Simulation summary

According to ωB97M-V/SMD//B3LYP-D4, the oxidation of the Ge–Ge bond in the germanium cluster model Ge(GeH3)(OH)2–GeH3 by peracetic acid in aqueous solution (1 M etchant, +3 explicit H2O, multi-step oxidation) (remark: this method missed its lab check; probably too high, as this functional overestimates saddles with a long O-O bond) has a ΔG_rel(TS2) vs. separated reactants, 2 Ge-O bonds made, Ge-Ge and O-O broken, 25 °C of 102.5 kJ mol⁻¹.
According to r2SCAN-D4/SMD//B3LYP-D4, aqueous-phase Si-N cleavage by HF + H3PO4 in Si(NH2)2(OH)-NH2 (SiN cluster model) (reactants plus 3 explicit H2O, preformed etchant complex conc. 1 M, associative mechanism) (remark: this method missed its lab check; in ωB97M-V/SMD it lies below a neighboring minimum, so is no barrier from that side) has a Gibbs free energy of TS2 (2 H transfers) relative to the separated reactants at 25 °C of -51.9 kJ mol⁻¹, a ΔG(TS3, H transfer) vs. separated reactants at 25 °C of -96.7 kJ mol⁻¹ and a G_rel of the fifth TS (2 H transfers) at 25 °C, referenced to the free reactants of -119.1 kJ mol⁻¹.
At the ωB97M-V/SMD//B3LYP-D4 level, the aqueous cleavage of the Si-Ge bond of SiH2-Ge on an edge of a ten-atom cage cut from silicon and capped with H, as on a (100) face, with Si elsewhere (a cluster model of SiGe) by HF2⁻ (3 added explicit waters, c(etchant) = 1 mol/L, along the associative path) (remark: this method missed its lab check; no saddle was found, so a constrained structure stands in for it) shows a relative free energy of TS2 at 25 °C (Si-Ge cleavage, separated reactants taken as zero) of 70.1 kJ mol⁻¹.
At the PBE0-D3(BJ)/SMD//B3LYP-D4 level, HF2⁻-mediated Hf–O bond cleavage in the Hf(OH)3-OSi(OH)3 cluster model of hafnium silicate in aqueous solution (3 additional explicit waters, etchant concentration 1 mol/L, via initial coordination of the entering group to the metal) (remark: this method missed its lab check; includes the metal's uptake of water; the metal may hold too few waters; forms with a further bridge, which can be much lower, were left out) shows a G_rel(TS2) at 25 °C (Hf–F bond making, isolated reactants = 0) of -44.2 kJ mol⁻¹.
At the PBE0-D3(BJ)/SMD//B3LYP-D4 level, neutral Si–O bond hydrolysis in Si(OSiH3)(OH)2–OH (SiO2 cluster model) in water (3 additional explicit water molecules, pure water, associative mechanism) (remark: this method missed its lab check; in ωB97M-V/SMD it lies below a neighboring minimum, so is no barrier from that side) shows a Gibbs free energy of TS2 (2 H transfers) relative to the separated reactants at 25 °C of 74.5 kJ mol⁻¹ and a ΔG‡ of TS3 (step with 2 H transfers) with respect to the separated reactants at 25 °C of 76.2 kJ mol⁻¹.
According to LC-ωPBE-D3(BJ)/SMD//B3LYP-D4, the oxidation of the Si–Ge bond in SiGe (modeled as a SiH(OH)2-GeH3 cluster) by H2O2 together with F⁻ in aqueous solution (3 additional explicit water molecules, 1 M preassociated etchant, stepwise oxidation) (remark: this method missed its lab check; in ωB97M-V/SMD it lies below a neighboring minimum, so is no barrier from that side) has a relative free energy of TS2 at 25 °C (Si-Ge cleavage, separated reactants taken as zero) of 39.7 kJ mol⁻¹.
At the PBE0-D3(BJ)/SMD//B3LYP-D4 level, aqueous Si–H hydrolysis on silicon with H3PO4 as promoter (cluster model: Si(SiH3)2(OH)-H) (3 added explicit waters, c(etchant) = 1 mol/L, along the associative path) (remark: this method missed its lab check; in ωB97M-V/SMD it lies below a neighboring minimum, so is no barrier from that side) shows a Gibbs free energy of the second transition state (H transfer) relative to the separated reactants at 25 °C of 97.9 kJ mol⁻¹.
According to ωB97M-V/SMD//B3LYP-D4, the HO2⁻(aq) oxidation of the Si–C bond of the SiC or SiCO cluster model Si(OH)F2–CH2SiH3 (1 M etchant, +3 explicit H2O, multi-step oxidation) (remark: this method missed its lab check; probably too high, as this functional overestimates saddles with a long O-O bond) has a Gibbs energy of the second transition state relative to the separated reactants (C-O forms, Si-C breaks and O-O breaks, 25 °C) of 89.2 kJ/mol.
At the ωB97M-V/SMD//B3LYP-D4 level, the aqueous cleavage of the Si-O bond of Si(OH)3-OAs(OH)2 (a cluster model of arsenic-doped oxide) by HF with HCl (reactants plus 3 explicit H2O, preformed etchant complex conc. 1 M, associative mechanism) (remark: this method missed its lab check; in ωB97M-V/SMD it lies below a neighboring minimum, so is no barrier from that side) shows a Gibbs free energy of the second transition state (H transfer) relative to the separated reactants at 25 °C of 26.0 kJ mol⁻¹ and a ΔG(TS3, H transfer) vs. separated reactants at 25 °C of 28.5 kJ mol⁻¹.
At the ωB97M-V/SMD//B3LYP-D4 level, the aqueous oxidation of the Si-H bond of Si(OH)-H on an edge of a ten-atom cage cut from silicon and capped with H, as on a (100) face (a cluster model of silicon) by H2O2 with HCl (3 further explicit waters, etchant at 1 mol/L, its parts already together, multistep oxidation) (remark: this method missed its lab check; in ωB97M-V/SMD it lies below a neighboring minimum, so is no barrier from that side) shows a Gibbs free energy of the second transition state (H transfer) relative to the separated reactants at 25 °C of 39.7 kJ mol⁻¹.
According to r2SCAN-D4/SMD//B3LYP-D4, the aqueous cleavage of the Si-Si bond of SiH3-SiH3 (a cluster model of silicon) by F⁻ (1 additional explicit water molecule(s), etchant 1 mol/L, associative pathway) (remark: this method missed its lab check; no saddle was found, so a constrained structure stands in for it; in ωB97M-V/SMD it lies below a neighboring minimum, so is no barrier from that side; with so few waters the separated reactants lie too high, so the etchant seems too reactive) has a Gibbs free energy of TS2 (Si–Si bond cleavage) relative to the separated reactants at 25 °C of 43.9 kJ mol⁻¹.
At the PBE0-D3(BJ)/SMD//B3LYP-D4 level, the aqueous cleavage of the Si-Cl bond of Si(SiH3)3-Cl (a cluster model of silicon after a halogen's etch) by HO2⁻ (keeping its O-O bond) (3 further explicit waters, etchant at 1 mol/L, associative path) (remark: this method missed its lab check; no saddle was found, so a constrained structure stands in for it; in ωB97M-V/SMD it lies below a neighboring minimum, so is no barrier from that side) shows a relative free energy of TS2 at 25 °C (Si-Cl cleavage, separated reactants taken as zero) of -47.3 kJ mol⁻¹.
According to ωB97M-V/C-PCM//B3LYP-D4, the aqueous cleavage of the B-O bond of BF2-OSi(OH)3 (a cluster model of borosilicate glass) by HO2⁻ (keeping its O-O bond) (3 added explicit waters, c(etchant) = 1 mol/L, along the associative path) (remark: this method missed its lab check; in ωB97M-V/SMD it lies below a neighboring minimum, so is no barrier from that side) has a Gibbs free energy of the second transition state (H transfer) relative to the separated reactants at 25 °C of -49.5 kJ mol⁻¹.
At the ωB97M-V/SMD//B3LYP-D4 level, In–Sb bond oxidation in In(OH)2(H2O)-SbH2 (InSb cluster model) by aqueous H2O2 (1 M etchant, +3 explicit H2O, multi-step oxidation) (remark: this method missed its lab check; probably too high, as this functional overestimates saddles with a long O-O bond; includes the metal's uptake of water; the metal may hold too few waters) shows a ΔG(TS2) vs. separated reactants (Sb–O forming, In–Sb and O–O breaking, H transfer, 25 °C) of 100.6 kJ mol⁻¹.
At the ωB97M-V/SMD//B3LYP-D4 level, H3PO4-mediated Y–O bond scission in the Y2O3 model cluster Y(OH)2(H2O)-OY(OH)2(H2O) in water (3 additional explicit waters, etchant concentration 1 mol/L, via initial coordination of the entering group to the metal) (remark: this method missed its lab check; in ωB97M-V/SMD it lies below a neighboring minimum, so is no barrier from that side; includes the metal's uptake of water; the metal may hold too few waters; forms with a further bridge, which can be much lower, were left out) shows a ΔG‡ of TS2 (Y–O bond making with H transfer, 25 °C) measured from the separated reactants of -144.4 kJ mol⁻¹ and a ΔG(TS3, Y–O cleavage) vs. separated reactants at 25 °C of -144.1 kJ mol⁻¹.
At the ωB97M-V/SMD//B3LYP-D4 level, HF-mediated Si–N bond scission in the SiCN model cluster SiF3-N(CH3)2 in water (3 added explicit waters, c(etchant) = 1 mol/L, along the associative path) (remark: this method missed its lab check; in ωB97M-V/SMD it lies below a neighboring minimum, so is no barrier from that side) shows a Gibbs free energy of TS2 (2 H transfers) relative to the separated reactants at 25 °C of 9.3 kJ mol⁻¹.